DFT results

Sc2Pt3Si2 in Pbam | GGA-PBEsol | smallest unscreened plasma frequency for any polarisation direction 1.07 eV | intraband plasma frequency maximised over crystal directions 2.19 eV | rms electron velocity at the Fermi level 3.29 10⁵ m/s | ρ0λ 55.7 10⁻¹⁶ Ω m² | best-axis resistivity scaling figure of merit ρ0 × λ 37.0 10⁻¹⁶ Ω m² | resistivity scaling figure of merit ρ0 × λ (worst axis) 124.9 10⁻¹⁶ Ω m²